We ran HSE06 on orthorhombic Sc<sub>2</sub>ZrNiAu<sub>2</sub>Al<sub>3</sub> (Amm2) (remark: doubtful: it includes the strain energy of another functional's geometry) and found that its enthalpy of formation is -0.78 eV per atom.
When orthorhombic Sr<sub>4</sub>SnSiO<sub>8</sub> (F222) is calculated with mBEEF, the enthalpy of formation is -2.91 eV per atom.
When ScGeSe (P4/nmm) is calculated with HSE06 (remark: doubtful: it includes the strain energy of another functional's geometry), the enthalpy of formation is -1.17 eV per atom.
When orthorhombic MgSiSbAs (I2<sub>1</sub>2<sub>1</sub>2<sub>1</sub>) is calculated with r2SCAN+SOC, the enthalpy of formation is -0.24 eV per atom.
We ran HSE06 on Mg2Sc2Ag3 (R-3m) (remark: doubtful: it includes the strain energy of another functional's geometry) and found that its enthalpy of formation is -0.17 eV per atom.
When cubic BeSeO (P2<sub>1</sub>3) is calculated with MACE-MPA-0 (machine-learned potential), the enthalpy of formation is -0.70 eV per atom.
We ran PBEsol on AuMn₂N (R3̄m, no. 166) and found that its enthalpy of formation is -0.25 eV per atom.
We ran TM on hexagonal Y<sub>3</sub>MnAl<sub>3</sub>Ge<sub>2</sub> (P-62m) (remark: doubtful: it includes the strain energy of another functional's geometry) and found that its enthalpy of formation is -0.70 eV per atom.
When a sheet of SrMgBiI (R-3m) (1 layer) is calculated with r2SCAN+D3(BJ), the enthalpy of formation is -1.27 eV per atom.
We ran PBEsol on WPt9In2 (P4/mmm) and found that its enthalpy of formation is -0.37 eV per atom.
We ran r2SCAN on orthorhombic ZrTiNi<sub>2</sub>InSb (Fdd2) and found that its enthalpy of formation is -0.62 eV per atom.
We ran SevenNet-l3i5 (machine-learned potential) on orthorhombic Ta<sub>5</sub>Pd (Cmmm) and found that its enthalpy of formation is -0.08 eV per atom.